Calculated properties

[GGA-PBEsol] InTaS2Se2, 2D form (remark: doubtful): conduction band minimum below the vacuum level = 5.28 eV
[vdW-DF-C09] Cu2ScGaO4 in P-3m1 (remark: without LO-TO splitting): highest phonon wavenumber at q = 0 (without LO–TO splitting) = 742 1/cm
[r2SCAN meta-GGA] orthorhombic Hf2GeO6 in #71 (remark: doubtful: it includes the strain energy of another functional's geometry): ΔE_f = -2.86 eV atom⁻¹
[PET-OMat-S (machine-learned potential)] hexagonal Sn2CGe in #186 (remark: without LO-TO splitting): highest phonon wavenumber at q = 0 (without LO–TO splitting) = 483 1/cm
[GGA-PBE] trigonal MnNi2 in #164: Θ_D (elastic) = 519.9 K
[GGA-PBEsol] orthorhombic InAlAsSb in #25, +3.6% uniaxial strain along [001]: V/N = 28.8 Å^3/atom
[MACE-MPA-0 (machine-learned potential)] monoclinic Ti2ZrMoC4 in #12: lowest optical phonon frequency at Γ (imaginary shown as negative) = 87.44 1/cm
[PET-OMat-S (machine-learned potential)] tetragonal ZrNiAuIn in #99 (remark: without LO-TO splitting): highest phonon wavenumber at q = 0 (without LO–TO splitting) = 203 1/cm
[GGA-PBE] GaS, sheet, +1% uniaxial strain in its plane, at right angles to a shortest lattice vector: conduction band minimum below the vacuum level = 4.00 eV
[r2SCAN+SOC] InP, +2% biaxial strain in the (001) plane, other dimensions held: theoretical bandgap = 0.57 eV [lab value: unstrained InP (F-43m): band gap 1.34 eV (298 K)]
[rev-vdW-DF2] orthorhombic Cd2SSe in #38 (remark: doubtful): N(E) within ~0.2 eV of E_F = 0.055 states/eV per atom
[GGA-PBE] tetragonal NbCrCSi in #123: magnetic moment = 0.43 μ_B/atom